Computed values

Within DFT-PBEsol, Ni2CuIn [I4/mmm] is found to have a computed E_gap of 0.00 eV.

The (010) surface of Ga2SSeTe [Cm] (7.8 Å film) was studied in DFT-HSE06, where its computed E_gap equals 2.69 eV.

a (100)-oriented AlGa₂N₂P surface [Imm2] (5.1 Å thick) was studied in r²SCAN+SOC, where its computed E_gap equals 1.65 eV.

TiMo3 [Cmmm] was studied in DFT-HSE06, where its computed E_gap equals 0.00 eV.

The (001) facet of AgNO₃ (silver nitrate) [P2₁2₁2] (5.1 Å thick) was studied in HSEsol, where its computed E_gap equals 4.36 eV.

InGaSeTe [P3m1] was studied in HSE06+D3, where its computed E_gap equals 0.72 eV.

a (112̄0)-oriented Ti₃ZrC₂S₂ surface [P3m1] (8.1 Å thick) was studied in DFT-HSE06, where its computed E_gap equals 0.00 eV.

Within DFT-HSE06, Zn3Cd3S4Se2 [P1] is found to have a computed E_gap of 2.17 eV.

CuV2F12 [P-1] was studied in BEEF-vdW, where its computed E_gap equals 0.73 eV.

Within DFT (LDA), a (101)-oriented Ga₄V₂Zr surface [I4/mmm] (12.0 Å thick) is found to have a computed E_gap of 0.00 eV.

Within DFT-HSE06, a (112̄0)-oriented BiInTi₄N₂ surface [P6̄m2] (6.4 Å thick) is found to have a computed E_gap of 0.00 eV.

Au₉MnTa₂ [P4/mmm] was studied in PBEsol+DMFT, where its computed E_gap equals 0.00 eV.

Within DFT-HSE06, the (100) surface of Sr2CaZn9 [C2/m] (9.0 Å film) is found to have a computed E_gap of 0.00 eV.

Within TASK, a (100)-oriented MoNb₄ surface [I4/m] (10.9 Å thick) is found to have a computed E_gap of 0.00 eV.

PdAu4 [I4/m] was studied in DFT-r2SCAN, where its computed E_gap equals 0.00 eV.

a (110)-oriented W₄Nb surface [C2/m] (8.5 Å thick) was studied in DFT-HSE06, where its computed E_gap equals 0.00 eV.

a (100)-oriented MgBaAsF surface [P4/nmm] (8.7 Å thick) was studied in r²SCAN+SOC, where its computed E_gap equals 1.67 eV.

Ga₂Fe₆B [P6̄2m] was studied in DFT-HSE06, where its computed E_gap equals 0.00 eV.

Within DFT-HSE06, Pd2NiTe4 [C2/m] is found to have a computed E_gap of 0.00 eV.

a (110)-oriented cubic AlNaCs₂F₆ surface [Fm3̄m] (6.1 Å thick) was studied in DFT-r2SCAN, where its computed E_gap equals 6.11 eV.

Within HSE12, the (100) facet of AlAsO₄ (aluminum arsenate) [Cmmm] (6.0 Å thick) is found to have a computed E_gap of 1.24 eV.

Within DFT-HSE06, the (101) surface of Nb8Ru [I4/mmm] (6.1 Å film) is found to have a computed E_gap of 0.00 eV.

Pd2NiAu3Sn6 [C2/m] was studied in WC, where its computed E_gap equals 0.00 eV.

a (110)-oriented PdFr₂H₆ surface [Fm3̄m] (12.8 Å thick) was studied in DFT-HSE06, where its computed E_gap equals 4.33 eV.

Within DFT-r2SCAN, a (112̄0)-oriented SnAuNiSb surface [P3m1] (10.3 Å thick) is found to have a computed E_gap of 0.00 eV.

a (100)-oriented SnAg₂BeSe₄ surface [I4̄] (14.7 Å thick) was studied in r²SCAN+rVV10, where its computed E_gap equals 0.00 eV.

The (010) surface of Pd5CuGa6 [Cmmm] (6.5 Å film) was studied in HISS, where its computed E_gap equals 0.00 eV.

a (110)-oriented WTi₂CaO₈ surface [C2/m] (14.1 Å thick) was studied in HSEsol+SOC, where its computed E_gap equals 3.67 eV.

Within DFT-HSE06, a (0001)-cut slab of ZrSc₃ (around 8 angstroms thick, outermost scandium swapped out for hafnium) is found to have a computed E_gap of 0.00 eV.

Within MS1, a (112̄0)-oriented In₃Ti₂Hf₃ surface [P6₃/mcm] (8.2 Å thick) is found to have a computed E_gap of 0.00 eV.

a (001)-oriented AlAg₈ surface [I4/mmm] (4.1 Å thick) was studied in HISS, where its computed E_gap equals 0.00 eV.

Within DFT-HSE06, Pd₄Se₂Te₃S₃ [P1] is found to have a computed E_gap of 0.00 eV.